Simulation summary

Within MACE-MPA-0 (machine-learned potential), a neutral O monovacancy (VO) (site 1 of 4) in LiTiPO5 (Pnma) (supercell size: 32 atoms, reference: pure elements) is found to have an energy of formation of 5.1 eV.

W2Mo5 (C2/m) was studied in PET-OMAD-S (machine-learned potential), where its compression modulus equals 270 GPa.

La3Ac (Pm-3m) was studied in r²SCAN, where its crystal density equals 6.830 g/cc, its ⟨dNN⟩ equals 3.811 Å, its lattice constant a equals 5.389 Å, its Ac–neighbour distance averaged over the 12 closest atoms equals 3.811 Å and its La–neighbour distance averaged over the 12 closest atoms equals 3.811 Å.

P-site S (SP) in Al2NP (C222) (1 in every 8, with +0.8% equibiaxial strain parallel to (110) in the ordered crystal's frame) was studied in r²SCAN, where its ΔE_sub equals -1.2 eV.

Within PBEsol, Co-site Sb (SbCo) in Mg2CoZnO4 (Pmm2) (substituted fraction x = 1/4) (remark: doubtful: the moment doesn't fit the electron count, so bands are partly filled on this k-mesh) is found to have a total spin magnetic moment of the cell of 2.787 μB and a maximum spin magnetic moment on a single atom of 2.318 μB.

Within PBEsol, a two-dimensional (2D) nanosheet of Sn3TeSe5 (remark: doubtful) is found to have an ionization energy of 5.7 eV.

Within r²SCAN, a neutral Se monovacancy (VSe) (site 5 of 5) in HfZr4Se10 (R-3m) (supercell size: 45 atoms, reference: pure elements) (remark: doubtful: it includes the strain energy of another functional's geometry) is found to have an energy of formation of 0.0 eV.

corundum-type diindium trisulfide was studied in WC (remark: doubtful: the gap is so narrow that the bands may be crossed or inverted), where its theoretical minimum direct band gap equals 0.327 eV. As measured, In2S3 (β, I41/amd) has a smallest direct gap of 2.03 eV (300 K, optical).